First-principles data

orthorhombic AtH$_2$La [Pmmn, No. 59] | r2SCAN meta-GGA | per-atom electron population of the occupied At(6p) states: 5.2 | occupied At 6p band center relative to the valence band maximum: -1.80 eV